Within revPBE, a 2D sheet of Y₂C₂IBr (remark: doubtful) is found to have a density of states within about 0.4 eV of the Fermi level of 0.235 states/eV per atom. Within PBEsol, orthorhombic nickel germanide is found to have a density of states within about 0.4 eV of the Fermi level of 0.336 states/eV per atom. alpha-zirconium [No. 194] was studied in PBEsol, where its density of states within about 0.4 eV of the Fermi level equals 1.100 states/eV per atom. Pd₃Pt₂Ti₃Si₈ [No. 6] was studied in r2SCAN, where its density of states within about 0.4 eV of the Fermi level equals 0.432 states/eV per atom. Within LDA, neutral antisite Al on the Ge sublattice (Al_Ge) in AlTi₄GeC₂ [No. 187] (biaxial ε∥ = -1.2%, (0001) plane in the ordered lattice's basis, cell size 32 atoms) is found to have a density of states within about 0.4 eV of the Fermi level of 0.397 states/eV per atom. Within optB88-vdW, Ni₃CoSi₈ [No. 65] is found to have a density of states within about 0.4 eV of the Fermi level of 0.239 states/eV per atom. Within PBE, Bi-site Sb (Sb_Bi) (site 3 of 4) in Bi₂Te [No. 164] (1 of 24 replaced) (remark: doubtful) is found to have a density of states within about 0.4 eV of the Fermi level of 0.520 states/eV per atom. N-site F (F_N) (site 1 of 3) in Ti₆CN₅ [No. 2] (1 of 10 replaced) was studied in LDA, where its density of states within about 0.4 eV of the Fermi level equals 0.419 states/eV per atom. LiAg [R-3m] was studied in WC, where its density of states within about 0.4 eV of the Fermi level equals 0.287 states/eV per atom. Within PBE, LuNi2B2C [Fmmm] is found to have a density of states within about 0.4 eV of the Fermi level of 0.385 states/eV per atom. Within PBE, Ta₃B₂ [No. 127] is found to have a density of states within about 0.4 eV of the Fermi level of 0.288 states/eV per atom. diplatinum silicide [No. 157] was studied in PBEsol, where its density of states within about 0.4 eV of the Fermi level equals 0.194 states/eV per atom. Within PBE, NbTiBa₂O₆ [No. 123] is found to have a density of states within about 0.4 eV of the Fermi level of 0.229 states/eV per atom. β-tin [No. 141] was studied in PBEsol, where its density of states within about 0.4 eV of the Fermi level equals 0.497 states/eV per atom. RuWSi [No. 157] was studied in PBE (remark: doubtful: the average over energy may be far from the value at the Fermi level itself, and can even change the other way), where its density of states within about 0.4 eV of the Fermi level equals 0.867 states/eV per atom. A neutral Mg vacancy (next to 2 P and 2 Se) in Mg4P2Se [P4/mmm] (28-atom cell) was studied in PBE, where its density of states within about 0.4 eV of the Fermi level equals 0.473 states/eV per atom.